Computed values

oxygen vacancy with incorporated sulfur near the interface between amorphous Al2O3 and the amorphous InGaZnO4 beneath it, 0.7 Å into the amorphous InGaZnO4 from interface 2; HSE06 (remark: one site in one model; a lower structure may be missing; not checked against measurements); sulfur binding energy (positive when bound, relative to the free atom) for EF at the bottom of the conduction band of amorphous InGaZnO4: 3.92 eV
α-PbO2-type TiO2 with 7 Ge for Ti in 8 formula units, one quasi-random cell, stress-free, space group C2; HSE06 on r2SCAN+rVV10 geometries (remark: not checked against measurements; the α-PbO2-type cell's phonons weren't tested); calculated Eg: 4.46 eV
Ta3N5 (space group Cmcm), Si on Ta's site, on the 8f site with 6 N neighbours at a mean 2.09 Å; r2SCAN with HSE06 band edges (remark: this method missed its lab check); (-/3+) CTL above the VBM: 0.97 eV; (-/3+) CTL below the CBM: 1.30 eV
V3Ta2Si (space group P6_3/mmc), r2SCAN structure; LAK; ρλ along the a axis at constant λ: 15.6 ×10⁻¹⁶ Ω m²; c-axis ρ₀λ figure of merit in the constant-mean-free-path approximation: 9.23 ×10⁻¹⁶ Ω m²; ρ0λ from the directionally averaged conductivity in the constant-mean-free-path approximation: 12.7 ×10⁻¹⁶ Ω m²
alpha-gallium oxide, point defect C_Ga, charge +1, C relaxed off the site; HSE06; d(C–O) for the 3 closest O neighboring C or its starting site: 1.29 angstrom; C–O stretching force constant for the 3 nearest O atoms among the neighbors of C and of its initial site: 31.2 eV/Å²; interatomic distance between C and the 4th through 6th closest of the oxygen atoms adjacent to it or to its unrelaxed position: 2.88 angstrom; k_stretch(C–O) for the 4th–6th closest O to C among those adjacent to it or to its initial site: -0.7 eV/Å²
GaN, layered hexagonal, buckling suppressed by constraint, cation-site dopants Sr (12.5%) and Ti (12.5%), stress-free, one quasi-random Ga36Sr6Ti6N48 cell; HSE06 on r2SCAN+rVV10 geometries (remark: this method missed its lab check); calculated Eg (counting any defect levels): 2.25 eV
atomic nitrogen adsorbed on copper (111); optB88-vdW//rev-vdW-DF2 (remark: the same calculation in rev-vdW-DF2 missed its lab check); formation energy ΔEf with respect to gaseous NH3 and H2: 2.09 eV
a-SiO2 with 4.1 F atoms/nm², etch step (*O)SiF3 + FNO(g) → *ONO + SiF4(g) (FNO breaking the last Si-O back bond; once the site has reacted with 1 HF), at the Si that starts bonded to F at 1.56, F at 1.57, F at 1.57 and O at 1.61 Å, whose 1.61 Å bond breaks, 1.45 nm² cell; rev-vdW-DF2//r2SCAN+rVV10 (remark: r2SCAN+rVV10 missed its lab check on barriers; a lower path may exist; one patch of a glass that a learned potential made; one site of one small amorphous model; the surface is metastable, as it has a lower form); activation energy Ea with respect to the adsorbed reactant state: 0.44 eV; energy of the transition state with respect to the infinitely separated reactants: 0.28 eV; reverse activation energy relative to the adsorbed products: 0.57 eV
vacant O site in a stack of non-crystalline Al2O3 between TiN(001) contacts with 5.2×10¹⁴ more O atoms per cm², 3.9 Å from the electrode's outer plane at interface 1, in the amorphous Al2O3, at a site bonded to 3 Al, 8.6×10¹³ per cm²; HSE06 (remark: one site in one model); number of electrons transferred from the defect to the electrode (Bader): 0.87; minimum Al-Al distance across the vacant site: 3.21 angstrom
a-InZnO (In:Zn = 1:3), O atom (bonded to 4 Zn at 1.89 to 2.02 Å), defect-free, quenched sample 3; r2SCAN (remark: such values missed their lab check; a learned potential made the glass); C_Q(¹⁷O): 1.96 MHz; electric-field-gradient (EFG) asymmetry η: 0.73
reaction Ru(EtCp)(dmpd)* + H* → Ru(dmpd)* + EtCpH* on Ru(0001) precovered with 10.1 H per nm², 1.59 nm² cell, EtCpH: 1-ethylcyclopentadiene, dmpd: 2,4-dimethylpentadienyl; harmonic transition-state theory on rev-vdW-DF2 (remark: this method missed its lab check on clean surfaces' barriers; the search may have missed a lower arrangement of the layer; only an estimate, as no saddle converged; may be too fast, as any rise to the separated fragments isn't counted); log₁₀(k1/s⁻¹), forward step, per site with θ = 1 for each adsorbed reactant, T = 200 °C: -4.0; log₁₀(k1/s⁻¹), forward step, per site with θ = 1 for each adsorbed reactant, T = 300 °C: -1.0; log₁₀(k1/s⁻¹), forward step, per site with θ = 1 for each adsorbed reactant, T = 400 °C: 1.2
hydroxylated monoclinic HfO2(-111), with 2.3 terminal OH and 2.3 bridging OH per nm², band of the symmetric C-H stretch of CH3 bonded to C (one mode per cell) at the reacting site after the step OH* + EtSH → SEt* + H2O, 1.3 nm² cell; PBEsol (remark: not checked against measurements; the product may have lower forms; rough, from few k-points); IR band intensity per simulation cell (sum over both field directions parallel to the surface): 44 km/mol
gaseous CH2OMe, name: methoxymethyl radical; ωB97M-V//ωB97X-D3(BJ); energy of the optimised cation relative to the vertically ionised molecule: -0.75 eV
polar Pca2₁ ZrO2 with cation-site fractions of 12.5% Y and 12.5% Ta, stress-free, one quasi-random Zr24Y4Ta4O64 cell, uniform polarization reversal through the tetragonal structure; r2SCAN+rVV10; volume per cation at the transition state: 34.31 Å^3; calculated Eg (at the transition state): 4.23 eV
Si–N bond-breaking reaction between HCl and Si(NHSiH3)2(OH)-NHSiH3 (silicon nitride in the cluster approximation) under aqueous conditions, 3 further explicit waters, etchant at 1 mol/L, its parts already together, associative path; ωB97M-V/SMD//B3LYP-D4 (remark: this method missed its lab check; the change with temperature is unreliable; ωB97M-V's Si-N barriers are far below those from measured etch rates); ΔG‡(80 °C, largest rise from reactants or any earlier minimum): 51.4 kJ mol⁻¹; log₁₀(k_TST/s⁻¹) per bond (80 °C, [preassociated etchant] = 1 M): 5.3
amorphous In-Ga-Zn-O (In:Ga:Zn = 2:1:1), O atom (neighbours Zn at 1.95 Å (which has 4 O), Zn at 2.01 Å (4 O), In at 2.04 Å (4 O), Zn at 2.34 Å (5 O); 3.06 Å from the defect) at an O vacancy (charge 0; the missing O was bonded to 3 In and 1 Zn; nearest metals Zn at 1.7 Å, In at 2.1 Å, In at 2.1 Å, In at 2.6 Å and In at 3.5 Å); LAK ΔSCF on r2SCAN geometries (remark: not checked against measurements; a learned potential made the glass); O 1s BE shift vs. mean O BE of the defect-free film: -0.06 eV